DFT results

r2SCAN with spin–orbit coupling + Boltzmann transport with a constant relaxation time run on NaCu4Sb2 (R-3m), r2SCAN structure (remark: the same calculation in r2SCAN missed its lab check on Hall coefficients for a constant mean free path; the mean Hall coefficient's sign depends on the scattering that is assumed; so anisotropic that a polycrystal's value can lie far from the mean; numerically unsure, as it hardly conducts in one direction) finished: ordinary weak-field Hall coefficient at 295 K (negative if electron-like) (field along a) = -4.59 ×10⁻¹⁰ m³/C, ordinary weak-field Hall coefficient at 295 K (negative if electron-like) (field along c) = 3.94 ×10⁻¹⁰ m³/C, ordinary weak-field Hall coefficient at 295 K (negative if electron-like) (averaged over directions) = -1.74 ×10⁻¹⁰ m³/C
optB88-vdW on rev-vdW-DF2 geometries run on adsorbate-free Au(111) surface, ordered monolayer of the alkyne C20H38 (R-C≡CH → RCC* + ½ H2, R = octadecyl), 3.92 molecules per nm², 2 per cell (remark: not checked against measurements; noisy by about 0.05 eV; without the herringbone reconstruction) finished: work function of the uncoated surface = 5.51 eV
rev-vdW-DF2 run on CH3CH(O)CH2N(CH2)CH2 adsorbed on Ni-terminated δ-Ni2Si(100) (axes b < a < c) (remark: this method missed its lab check) finished: formation energy (against CH4(g), NH3(g), H2O(g) and H2(g)) = 3.72 eV
LAK on r2SCAN geometries run on amorphous indium-gallium oxide (1:1 In:Ga), Ga atom (bonded to 4 O; 2.71 Å from the defect) at an O vacancy (charge +2; the missing O was bonded to 2 In and 1 Ga; nearest metals Ga at 2.5 Å, In at 2.5 Å, In at 2.6 Å, Ga at 2.7 Å and In at 3.4 Å) (remark: such values missed their lab check; a learned potential made the glass; the sign means little, as η is near 1) finished: quadrupole coupling C_Q of ⁷¹Ga = 14.2 MHz
r2SCAN+rVV10 run on Ru(acac)3 adsorbed on bare Ru(0001), coverage 0.63 per nm², intact (remark: partly dissociated, with a bond stretched by over 18%) finished: deformation energy of the surface = 0.49 eV, deformation energy of the adsorbate = 5.54 eV, interaction energy of the deformed adsorbate and surface = -10.38 eV, nonlocal dispersion term of the adsorption energy = -2.06 eV
r²SCAN run on wurtzite-structure GaN containing 4.17 at.% magnesium and 2.08 at.% niobium relative to total cations, stress-free, one quasi-random Ga45Mg2NbN48 cell, lowest unconstrained path found for polarization reversal in 48 formula units (remark: not checked against measurements) finished: switching barrier = 109.7 meV per formula unit
LC-ωPBE-D3(BJ)/SMD//B3LYP-D4 run on Si–H bond scission by HF2⁻(aq) in the SiGe model cluster SiH(GeH3)F–H, 3 further explicit waters, etchant at 1 mol/L, associative path (remark: this method missed its lab check; the change with temperature is unreliable) finished: log10 of the Eyring rate per bond in s⁻¹ (80 °C, 1 mol/L of etchant) = 2.0
r2SCAN+rVV10 run on unsupported orthorhombic TiO2(100) film (α-PbO2 type, Pbcn, 8 cation layers), indexed on a 4.5 × 5.5 × 4.9 Å cell, bare (remark: not checked against measurements; the k-mesh can miss a band edge) finished: ionisation energy (mean of both faces) = 8.14 eV, electron affinity (mean of both faces) = 5.11 eV, computed band gap (counting any surface states) = 3.04 eV